First-principles data

Calculations on ordered LaYP₀.₅Sb₀.₅Bi in P2/m (+1.2% biaxial strain in the (100) plane) with r2SCAN meta-GGA yield a longest La bond length in the first coordination shell of 3.276 Å and a strain perpendicular to the (100) plane of -1.077 %. With r2SCAN meta-GGA, we obtain for Ba3LaO4 in C2/m (-3% biaxial strain in the (001) plane) a longest La bond length in the first coordination shell of 2.517 Å and a strain perpendicular to the (001) plane of 2.369 %. Calculations on LaBiO₂Se in P2₁/m (+1.5% uniaxial strain along [001]) with r2SCAN meta-GGA yield a longest La bond length in the first coordination shell of 2.431 Å and a ⟨ε⊥⟩ of -0.496 %. Calculations on LaSbS₂F₂ in Pmn2₁ (+0.75% biaxial strain in the (001) plane) with r2SCAN meta-GGA yield a longest La bond length in the first coordination shell of 2.387 Å and a strain perpendicular to the (001) plane of -0.972 %. Calculations on La₂Rh₂Ag in P2/m (-1.2% biaxial strain in the (001) plane) with r2SCAN meta-GGA yield a longest La bond length in the first coordination shell of 2.827 Å and a strain perpendicular to the (001) plane of 0.932 %.